DFT-r2SCAN gives a Zn atom (bonded to 4 O; 2.88 Å from the defect) at interstitial H (charge +1; as a hydroxyl; nearest metals Ga at 2.4 Å, Ga at 2.6 Å, Zn at 2.7 Å, Zn at 2.9 Å and In at 3.2 Å) in amorphous InGaZnO4 of low density (4.75 g/cm³) (remark: such values missed their lab check; a learned potential made the glass) a QCC C_Q for Zn-67 of -25.7 MHz and an EFG asymmetry parameter η of 0.69.